Calculated properties

| Crystal | Case | Functional | Remark | Result |
|---|---|---|---|---|
| a-Si2N2O with coverages of 1.7 nm⁻² for NH2, 3.4 nm⁻² for OH and 3.4 nm⁻² for NH | etch step (*NH)(*O)SiF2 + HF(g) + NH3(g) → (*NH)SiF3 + *OH + NH3(g) (HF breaking the Si-O back bond, with NH3 as the proton's relay; once the site has reacted with 1 HF), Si site (starting bonds F 1.58, F 1.60, O 1.62, N 1.68 Å) whose 1.62 Å bond is broken, cell area 1.18 nm² | rev-vdW-DF2//r2SCAN+rVV10 | not checked against measurements; one patch of a glass that a learned potential made; one site of one small amorphous model; the surface is metastable, as it has a lower form | ΔEr for the most favorable site identified (isolated reactants → isolated products) -0.73 eV |
| Σ27 (115)[1-10] symmetric tilt grain boundary in bcc Ta | - | PBEsol with spin–orbit coupling + Landauer transport | the same calculation in r2SCAN missed its lab check; may depend on the cell's size | AR 1.04 fΩ m²; average probability of electron reflection 65.1 %; Landauer conductance per unit cross-sectional area 0.6280 ×10¹⁵ S/m² |
| gaseous GaMe2(CH2Ph) | name: (benzyl)dimethylgallium | G0W0@ωB97X-D3(BJ)//ωB97X-D3(BJ) | not checked against measurements | negative of the energy of occupied level 2 relative to vacuum, counted from the highest, degenerate levels grouped 9.1 eV; negative of the energy of occupied level 3 relative to vacuum, counted from the highest, degenerate levels grouped 9.8 eV; negative of the energy of occupied level 4 relative to vacuum, counted from the highest, degenerate levels grouped 10.3 eV; negative of the energy of occupied level 5 relative to vacuum, counted from the highest, degenerate levels grouped 12.0 eV; negative of the energy of occupied level 6 relative to vacuum, counted from the highest, degenerate levels grouped 12.4 eV; negative of the energy of occupied level 7 relative to vacuum, counted from the highest, degenerate levels grouped 13.3 eV |
| bare Au(111) surface | reaction H2O → OH* + H* (dissociative adsorption), in-plane supercell area 1.16 nm² | r2SCAN+rVV10 | - | net Bader charge of the reacting Au atom at the saddle point 0.14 e; net Bader charge of the reacting O atom at the saddle point -1.04 e; net Bader charge of the reacting H atom at the saddle point 0.17 e |
| one C atom on free-standing monolayer 1H-WS2 with two S vacancies, one in each face and as close as they can be | at the transition state for passing through | HSE06-D3(BJ) on r2SCAN+rVV10 geometries | bonds of the sheet break open | computed band gap at Γ for a periodic sheet of 79 atoms 1.65 eV |
| attack of H3PO4(aq) that breaks the Si–N bond of Si(NH2)F2-N(SiH3)2 (a cluster representing silicon nitride) | associative pathway, 3 additional explicit waters, etchant concentration 1 mol/L | ωB97M-V/SMD//B3LYP-D4 | this method missed its lab check | Gibbs free energy of the first intermediate (adduct) relative to the separated reactants at 25 °C 23.8 kJ/mol |
| elementary step CH3CH2OH* → CH3CHOH* + H* on Mo(110) precovered with 2.3 cyclopentadienyl groups per nm² | slab cell with a surface area of 1.75 nm² | harmonic transition-state theory on rev-vdW-DF2 | this method missed its lab check on clean surfaces' barriers | log10 of the forward rate constant in s⁻¹ at 200 °C 5.1; log10 of the forward rate constant in s⁻¹ at 300 °C 6.3; log10 of the forward rate constant in s⁻¹ at 400 °C 7.2; lg(k_rev/s⁻¹) at 300 °C, site-normalised, unit coverages 1.9 |
| Si-H cleavage, SiH2(GeH3)-H cluster for SiGe, F⁻ with NH4⁺, aqueous | associative route in 1 M pre-associated etchant with 3 extra explicit solvent waters | PBE0-D3(BJ)/SMD//B3LYP-D4 | this method missed its lab check | G(reactant complex) − G(separated reactants) at 25 °C 30.7 kJ/mol; relative Gibbs energy of TS1 (Si-F formation, 25 °C, separated reactants taken as zero) 67.2 kJ/mol; G_rel of the intermediate (adduct, 25 °C, separated reactants as reference) 47.3 kJ/mol; free energy of the Si–H cleavage/H-transfer transition state TS2 at 25 °C relative to the reactants at infinite separation 89.6 kJ/mol; ΔG of the product complex vs. separated reactants (25 °C) -8.9 kJ/mol |
| 3C-GaP | point defect Pt_{Ga}, total spin moment of 1 μB in the -2 charge state and 0 μB in the -3 charge state | DD-r2SCAN | - | mass-weighted lattice relaxation ΔQ between the -2 and -3 charge states 2.38 amu^½ Å; largest atomic displacement between the -2 and -3 charge states 0.10 Å |
| α-TeO2 | point defect Br_{O} | r2SCAN | this charge state isn't settled | nearest-neighbour Br–Te distance, charge state +1 2.60 Å; Δr(Br) from the lattice site, q = +1 0.30 Å; nearest-neighbour Br–Te distance, charge state -1 2.62 Å; Δr(Br) from the lattice site, q = -1 0.31 Å; nearest-neighbour Br–O distance, charge state -3 2.82 Å; Δr(Br) from the lattice site, q = -3 0.40 Å |
| elementary step Ir(hfac)* + H* → Ir* + Hhfac* on the Ir(100) surface | Hhfac: hexafluoroacetylacetone (enol), hfac: hexafluoroacetylacetonate | optB88-vdW//rev-vdW-DF2 | this method puts whole depositions too far uphill | ΔrE for separately adsorbed species -0.05 eV |
| Ga-on-As substitution close to the Al2O3/In0.5Ga0.5As(001) interface, In0.5Ga0.5As cation-terminated | 2.6 Å into the In0.5Ga0.5As from interface 1, the upper cation-terminated (001) face of In0.5Ga0.5As against Al2O3, site bonded to 2 Ga + 2 In | HSE06 | one site in one model; one charge is only metastable; includes a wider rearrangement of the stack; not converged with the cell's size; this method missed its lab check | thermodynamic charge transition level ε(0/-1) referenced to the In0.5Ga0.5As valence band maximum 1.23 eV; thermodynamic transition level (0/-1), energy below the conduction band edge of In0.5Ga0.5As -0.71 eV; 0/-1 CTL referenced to the VBM of amorphous Al2O3 3.61 eV; depth of the (0/-1) defect level below the conduction band edge of amorphous Al2O3 1.83 eV; thermodynamic charge transition level ε(0/-2) referenced to the In0.5Ga0.5As valence band maximum 1.09 eV; thermodynamic transition level (0/-2), energy below the conduction band edge of In0.5Ga0.5As -0.57 eV |